compound & space group & theory & bulk elastic modulus [GPa] \\
\hline
Ra$_{2}$VO$_{2}$N$_{2}$H & Pnma & r²SCAN+D4 & 65 \\
GdIn$_{6}$GaSe$_{20}$ & P1 & r²SCAN+rVV10 & 19 \\
ZnGa$_{2}$SnP$_{4}$ & I$\bar{4}$ & r2SCAN & 81 \\
La$_{4}$Co$_{3}$WO$_{12}$ & P2$_{1}$/c & r²SCAN+U & 140 \\
chalcopyrite AgAlSe$_{2}$ & - & r2SCAN & 59 \\
Dy$_{4}$Sn$_{3}$O$_{12}$ & P$\bar{1}$ & r2SCAN & 174 \\
Cs$_{3}$K$_{3}$Ba$_{4}$Ta$_{2}$O$_{12}$ & F222 & r²SCAN+rVV10 & 41 \\
SnSe$_{2}$ & C2/m & r²SCAN+rVV10 & 37 \\
AlGeTe & P3m1 & r²SCAN+rVV10 & 42 \\
CsRb3MgI6 & R-3c & r²SCAN+rVV10 & 13 \\
PbMn$_{3}$(PO$_{4}$)$_{3}$ & Imma & r²SCAN+U & 107 \\
HgW$_{2}$Se$_{2}$S$_{2}$ & P$\bar{3}$m1 & r2SCAN & 38 \\